Simulation summary

orthorhombic YNi2Ge in Pnma, #62
functional: DFT (r2SCAN)
per-atom electron population of the occupied Y(4d) states: 2.2
occupied Y 4d band centre relative to EF: -2.65 eV
per-atom electron population of the occupied Ni(3d) states: 8.9
occupied Ni 3d band centre relative to EF: -1.97 eV
per-atom electron population of the occupied Ge(4s) states: 1.4
occupied Ge 4s band centre relative to EF: -9.62 eV

monoclinic C5H7N3O3 in P2_1/c, #14
functional: r2SCAN+rVV10
per-atom electron population of the occupied N(2p) states: 3.2
barycentre of the filled part of the N 2p band referenced to the valence band edge Ev: -6.29 eV

tetragonal La2Rh4Sb3Te in P-4m2, #115
functional: DFT (r2SCAN)
per-atom electron population of the occupied La(5d) states: 2.1
occupied La 5d band centre relative to EF: -2.51 eV
per-atom electron population of the occupied La(4f) states: 0.2
occupied La 4f band centre relative to EF: -1.73 eV
per-atom electron population of the occupied Rh(4d) states: 8.5
occupied Rh 4d band centre relative to EF: -2.69 eV

monoclinic Cs2AgP2O7 in Cc, #9
functional: DFT (r2SCAN)
per-atom electron population of the occupied O(2p) states: 5.1
barycentre of the filled part of the O 2p band referenced to the valence band edge Ev: -3.32 eV